Calculated properties

Task: estimate the PBEsol ΔSCF on r2SCAN+rVV10 geometries result for a surface Zr atom (bonded to 8 O; 4.6 Å below the adsorbate-free surface's top heavy atom; one of 2 alike) beside reacted F2 (split into 2 × F (on Zr)) on bare ($\bar{1}$11) surface of monoclinic ZrO$_2$ (0.75 nm⁻² coverage) (remark: its lab check passed, but had no case like this; its calibration, in a metal, may not carry over; other products may be lower; less sure for a transition metal in a compound).
Answer: core-level Zr 3d5/2 binding energy (from the vacuum level of the adsorbate-free surface, calibrated to one measured line) 186.31 eV